First-principles data

| formula | symmetry | functional | remark | result |
|---|---|---|---|---|
| Zr4CN3 | R-3m | r²SCAN | - | resistivity at 300 K of a square wire 8 nm wide in r2SCAN, with any correction for spin-orbit coupling 26.2 μΩ cm; Drude lifetime of the electrons at 300 K in r2SCAN, with any correction for spin-orbit coupling 5.9 fs; phonon-limited resistivity at 77 K by Ziman's formula 1.47 μΩ cm; plasma energy in r2SCAN, with any correction for spin-orbit coupling 6.98 eV; rise of the phonon-limited resistivity with temperature at 300 K in r2SCAN, with any correction for spin-orbit coupling 0.437 % per K; ratio of the highest to the lowest resistivity by direction in r2SCAN, with any correction for spin-orbit coupling 1.29 |
| VP2O7 | P2_1, #4 | r²SCAN+U | - | computed least direct gap 1.11 eV |
| FeVSbO6 | P4_2nm, #102 | r²SCAN+U | without LO-TO splitting | highest zone-center phonon 785 cm⁻¹ |
| Y4GeS3 | R-3m, #166 | r²SCAN | - | density 4.86 g/cm³; energy above competing phases 61 meV/atom; cohesive energy 5.63 eV/atom; states at Fermi level 0.26 per eV per atom |